First-principles data

Task: estimate the DFT (r2SCAN) result for Ba3Pd2Ga9 (Immm, No. 71).
Answer: ΔEf -0.52 eV/atom

Q: What does r2SCAN+rVV10 give for Tl3Mn2PaSe6 (C2/m, No. 12)?
A: The ΔEf is -0.96 eV/atom.

Q: What does r2SCAN+rVV10 give for Sr2Ag4BiSb3 (P-4m2)?
A: The ΔEf is -0.48 eV/atom.

Q: What does DFT (r2SCAN) give for ScZr2Ru2 (Cmcm, No. 63)?
A: The ΔEf is -0.57 eV/atom.